compound; symmetry; functional; remark; ΔEf [eV atom⁻¹]
LaMo2Si2C; P4/mmm, tetragonal; PBEsol; -; -0.5
ScCo4Zn; F-43m; HSE06; -; -0.3
SrZn2GaGe; I4mm; HSE06; -; -0.4
Ca2CdO3; Immm, orthorhombic; PBEsol; -; -2.4
SrMgOTe; P63mc; vdW-DF2; -; -2.2
RhBiSe; P213; HSE06; -; -0.6
ZnSc2In; Cmcm; HSE06; -; -0.5
MnIr2Ga; P4/mmm, tetragonal; BLYP; doubtful: it includes the strain energy of another functional's geometry; -0.2
In2GeS; R-3m, rhombohedral; PET-MAD-S 1.6 (machine-learned potential); -; -0.2
HfZr2TiO8; P-42m, tetragonal; HSE06; doubtful: it includes the strain energy of another functional's geometry; -3.5
La3CdAl3Ge2; P-62m, hexagonal; r²SCAN; -; -0.6
MoWSe2Te2; P3m1, trigonal; rVV10; -; -0.3
Sr2NaLaIr; P4/mmm, tetragonal; PBEsol; -; -0.2
Ga2AlAsS3; Cm, monoclinic; SevenNet-0 (machine-learned potential); -; -0.7
Ba2RuH6; Fm-3m, cubic; RPA@r2SCAN; -; -0.6
CaNi2As2; I4/mmm, tetragonal; r²SCAN; -; -0.7